ordered YZrSe1.5S1.5 (space group Pm) was studied in DFT-PBEsol, where its shear modulus (Hill average) equals 30.05 GPa, its Young's modulus (Hill average) equals 71.08 GPa, its Poisson's ratio (Hill average) equals 0.182, its longitudinal speed of sound in a polycrystal equals 4.059 km/s, its transverse speed of sound in a polycrystal equals 2.530 km/s and its elastic Debye temperature equals 285.7 K.

FeSbO4 (space group I41md) ((001)-layered antiferromagnetic order) was studied in HSEsol, where its computed band gap equals 2.64 eV.

Hf2ZrCo9 (space group R-3m) was studied in PET-OMat-S (machine-learned potential), where its formation energy equals -0.29 eV/atom.

Within MS-B86bl, Nb3WAl2B2 (space group P3m1) is found to have a computed band gap of 0.00 eV.

Within optB86b-vdW, Ba3Ta2O3S4 (space group P63) is found to have a density of states within about 0.4 eV of the Fermi level of 0.304 states/eV per atom.

Within r2SCAN-L, ordered RbAu3Sn0.5Ge0.5 (space group R3m) (remark: doubtful: the gap is so narrow that the bands may be crossed or inverted) is found to have a computed band gap of 0.12 eV.

Within DFT-r2SCAN, Rb4RuO4 (space group C2/m) is found to have a largest spin moment on one atom of 1.322 μB.

Within DFT-r2SCAN, ordered MgGeP1.5As0.5 (space group Pm) (uniaxially strained by -1% along [001]) is found to have a volume of 22.8 Å³/atom.

Within DFT-r2SCAN, ordered CaMg0.5Zn1.5Ag2 (space group P-4m2) is found to have a bulk modulus of 60 GPa.

Within DFT-r2SCAN, Bi2TeO6 (space group Cmce) is found to have an electron effective mass of 0.48 m_e.

Within DFT-r2SCAN, HfWSiGe (space group P21/m) (in the HfTiSiGe lattice) is found to have a mean distance to the nearest neighbour of 2.543 Å and a mean distance from the W site to its 7 nearest neighbours of 2.653 Å.

PtNiCu2Al6 (space group P3m1) was studied in DFT-PBEsol, where its formation energy equals -0.51 eV/atom.

SiH4 (space group I-43m) was studied in r2SCAN+D3(BJ), where its electron effective mass equals 0.89 m_e.

MgAgPt3Si (space group R3m) was studied in DFT-HSE06, where its volume equals 16.0 Å³/atom.

PtAg6 (space group R-3m) (at a pressure of 10 GPa) was studied in MS2, where its density of states within about 0.2 eV of the Fermi level equals 0.268 states/eV per atom.

UIr2Si2 (space group P4/nmm) was studied in DFT-HSE06 (remark: not the ground state), where its computed band gap equals 0.00 eV. Experimentally, UIr2Si2 (P4/nmm) has a band gap of 0 eV (CaBe2Ge2 type, a metal, no gap).

CrHfCN (space group Fdd2) was studied in r2SCAN+rVV10, where its computed band gap equals 0.00 eV.

Ga5InN6 (space group Pmm2) was studied in PET-OMat-S (machine-learned potential), where its shear modulus (Hill average) equals 95.10 GPa, its Young's modulus (Hill average) equals 236.8 GPa, its Poisson's ratio (Hill average) equals 0.245, its Vickers hardness (empirical estimate) equals 14.36 GPa, its longitudinal speed of sound in a polycrystal equals 6.794 km/s and its transverse speed of sound in a polycrystal equals 3.947 km/s.

Within DFT-PBEsol, Al2Ge2O7 (space group C2/c) is found to have an electron effective mass of 0.38 m_e.

Within DFT-PBEsol, WPt4 (space group I4/m) is found to have a density of states within about 0.2 eV of the Fermi level of 0.847 states/eV per atom.

Hf4AlC2Se (space group P-6m2) ((0001)-plane biaxial strain: +0.75%) was studied in DFT-r2SCAN, where its volume equals 16.3 Å³/atom.

Within PET-OMat-S (machine-learned potential), TiO2 (space group I41/a) (in the NbO2 lattice) is found to have a highest zone-centre vibration of the computed cell of 749.4 cm⁻¹.

Ge4SiC (space group P3m1) (at a pressure of 15 GPa) was studied in rSCAN, where its density of states within about 0.2 eV of the Fermi level equals 0.149 states/eV per atom.

Within DFT-PBEsol, NaFeBi2O6 (space group R3) is found to have a volume of 13.5 Å³/atom.